Computed values

rhombohedral S₆Se₂Sn₃Ti [R-3m, rhombohedral], point defect Liᵢ⁰, periodic cell with 24 atoms; PBEsol; computed largest gap near E_F 0.211 eV; computed HOMO-LUMO gap 0.000 eV
monoclinic O₆SrW₂ [C2/m, monoclinic]; evGW@r2SCAN; computed largest gap near E_F 3.439 eV; computed HOMO-LUMO gap 3.439 eV